{"formula": "Sn2Si2Ge3C", "sg": "Cmm2", "xc": "DFT-HSE06", "remark": "doubtful: it includes the strain energy of another functional's geometry", "energy relative to the composition-weighted average of Sn2Si5C and Sn2Ge5C in their Cmm2 forms [meV/atom]": -26.86}